DFT results

[r²SCAN] rhombohedral BiAlO3 (R3c, No. 161), +0.8% equibiaxial strain in (11-20): lattice strain perpendicular to the (11-20) planes = -0.353 %
[r²SCAN] Ta2TiSi2C5 (P3m1, No. 156), -4.5% equibiaxial strain in (11-20): lattice strain perpendicular to the (11-20) planes = 4.783 %
[HSE06+D3] YFI2 (P63/mmc, No. 194), +3% equibiaxial strain in (11-20): lattice strain perpendicular to the (11-20) planes = -1.323 %
[r²SCAN] RbPtO6I (P312, No. 149), +0.8% equibiaxial strain in (11-20): lattice strain perpendicular to the (11-20) planes = -0.518 %
[r²SCAN] LaInSi2 (lanthanum indium silicide) (P-3m1, No. 164), -3% equibiaxial strain in (11-20): lattice strain perpendicular to the (11-20) planes = 2.897 %
[r²SCAN] Ga4P3As (P3m1, No. 156), -0.5% equibiaxial strain in (11-20): lattice strain perpendicular to the (11-20) planes = 0.266 %
[r2SCAN+D3(BJ)] cinnabar-type mercuric selenide (P3221, No. 154), -1.5% equibiaxial strain in (11-20): lattice strain perpendicular to the (11-20) planes = 1.112 %
[r²SCAN] h-magnesia, +1.5% equibiaxial strain in (11-20): lattice strain perpendicular to the (11-20) planes = -1.548 %
[r²SCAN] LaPbSbO6 (P312, No. 149), +1% equibiaxial strain in (11-20): lattice strain perpendicular to the (11-20) planes = -0.980 %
[r²SCAN] In4GaP3Sb2 (R3m), +1.6% biaxial strain in the (11-20) plane: lattice strain perpendicular to the (11-20) planes = -1.115 %
[r²SCAN] Ga5AlN2P4 (P3m1, No. 156), -0.8% equibiaxial strain in (11-20): lattice strain perpendicular to the (11-20) planes = 0.593 %
[HSE06] In2Al2P3Sb (R3m, No. 160), -1% equibiaxial strain in (11-20): lattice strain perpendicular to the (11-20) planes = 0.670 %
[r²SCAN] intermetallic Nb2V3Al (R-3m, No. 166), -2.4% equibiaxial strain in (11-20): lattice strain perpendicular to the (11-20) planes = 2.575 %
[r²SCAN] hexagonal InGaO3, -0.8% equibiaxial strain in (11-20): lattice strain perpendicular to the (11-20) planes = 0.843 %
[r²SCAN] intermetallic Cu3Sn (P63/mmc, No. 194), +1.5% equibiaxial strain in (11-20): lattice strain perpendicular to the (11-20) planes = -1.917 %
[r²SCAN] δ′-niobium mononitride, +0.5% equibiaxial strain in (11-20): lattice strain perpendicular to the (11-20) planes = -0.311 %
[r²SCAN] KSrRhF6 (potassium strontium rhodium fluoride) (P312, No. 149), +0.5% equibiaxial strain in (11-20): lattice strain perpendicular to the (11-20) planes = -0.599 %
[r²SCAN] TaCrC (tantalum chromium carbide) (P3m1, No. 156), -0.75% equibiaxial strain in (11-20): lattice strain perpendicular to the (11-20) planes = 0.419 %
[HSE06] YSH (P63/mmc, No. 194), +1% equibiaxial strain in (11-20): lattice strain perpendicular to the (11-20) planes = -0.451 %
[r²SCAN] SrSnV2O8 (strontium tin vanadium oxide) (P-3m1, No. 164), -4.5% equibiaxial strain in (11-20): lattice strain perpendicular to the (11-20) planes = 4.046 %
[r2SCAN+D3(BJ)] VTaCSe2 (P3m1), -0.75% biaxial strain in the (11-20) plane: lattice strain perpendicular to the (11-20) planes = 0.195 %
[GGA-PBEsol] GaAl2As3 (gallium aluminum arsenide) (P3m1, No. 156), +1.6% equibiaxial strain in (11-20): lattice strain perpendicular to the (11-20) planes = -0.923 %
[GGA-PBEsol] 33R-carborundum (R3m, No. 160), +0.5% equibiaxial strain in (11-20): lattice strain perpendicular to the (11-20) planes = -0.169 %
[r²SCAN] W2MoGeC4 (P3m1, No. 156), -1% equibiaxial strain in (11-20): lattice strain perpendicular to the (11-20) planes = 1.116 %